PET-OMat-S (machine-learned potential) predicts that wurtzite cadmium monosulfide (-2.4% biaxial strain in the (0001) plane) has an energy relative to the unstrained cell of 8.486 meV/atom and a mean in-plane stress, positive in tension of -2.166 GPa. r2SCAN+rVV10 gives SrZr3O6 (P4/mmm, tetragonal) a formation energy of -3.00 eV per atom. MACE-MPA-0 (machine-learned potential) gives InGaAlN3 (P3m1) (remark: without LO-TO splitting) a highest zone-center phonon of 719 cm⁻¹. DFT (LDA) gives Sr2ZrHfO6 (P4/mmm, tetragonal) an electron effective mass of 0.48 electron masses. rev-vdW-DF2 gives ScBN2 (R3m) a formation energy of -0.83 eV per atom. PBE+U predicts that Mn6Ag3O13 (C2/m, monoclinic) has a lattice constant a of 14.51 Å, a lattice constant b of 3.777 Å, a lattice constant c of 9.496 Å and a β of the conventional cell of 103.1 °. DFT (LDA) gives Zr2GeSiO8 (Pmmm, orthorhombic) (remark: doubtful: it includes the strain energy of another functional's geometry) a formation energy of -2.96 eV per atom. DFT-r2SCAN predicts that Mg2SiGeO6 (Cm) has a volume of 10.4 Å³ per atom. DFT (LDA) predicts that AgBiAsI (R3m, rhombohedral) has a bulk modulus of 49 GPa. PET-MAD-S 1.6 (machine-learned potential) gives Ga6P2AsSb3 (P3m1) an elastic constant C44 of 33.48 GPa, a Poisson's ratio (Hill average) of 0.244, a Vickers hardness (empirical estimate) of 5.550 GPa, a longitudinal speed of sound in a polycrystal of 4.604 km/s, a transverse speed of sound in a polycrystal of 2.679 km/s and an elastic Debye temperature of 303.1 K. revPBE gives vacancy-ordered double perovskite Cs2SnBr6 (Fm-3m) a shear modulus (Hill average) of 2.52 GPa, a Young's modulus (Hill average) of 6.43 GPa, an elastic constant C11 of 7.63 GPa, an elastic constant C12 of 3.29 GPa and an elastic constant C44 of 2.79 GPa. DFT-PBEsol gives In5NP3As (Imm2, orthorhombic) a formation energy of -0.08 eV per atom.